When SnZnO2 (tin zinc oxide) [R-3m, no. 166] is calculated with rev-vdW-DF2, the V/N is 15.4 Å³ per atom.